A thin film exposing the (110) face of DyS (thickness ≈ 8 Å) was studied in DFT-PBEsol (remark: not the ground state), where its a-axis lattice constant equals 3.893 Å, its length of lattice vector b equals 5.505 Å, its average nearest-neighbor distance equals 2.691 Å and its distance between the outermost atomic planes equals 5.941 Å.

Within DFT-r2SCAN, Si$_{\mathrm{Al}}$ (next to 8 Ir) in Ir$_{4}$PtAl$_{5}$ in P4/mmm, tetragonal (substituted fraction x = 1/20) is found to have an a-axis lattice constant of 2.913 Å, a c-axis lattice parameter of 16.07 Å, a ⟨d$_{NN}$⟩ (dopant site, 8-fold coordination) of 2.543 Å and a relative change in volume per atom of -0.081 %.

Within DFT-r2SCAN, ScZnIn2 in Cmcm is found to have an a-axis lattice constant of 6.220 Å, a length of lattice vector b of 10.49 Å and a c-axis lattice parameter of 5.011 Å.

Within DFT-r2SCAN, O$_{\mathrm{N}}$ in Ca$_{3}$ZnN in Pm$\bar{3}$m, cubic (substituted fraction x = 1/8) is found to have an a-axis lattice constant of 4.863 Å, a ⟨d$_{NN}$⟩ (dopant site, 6-fold coordination) of 2.465 Å and a relative change in volume per atom of -0.390 %.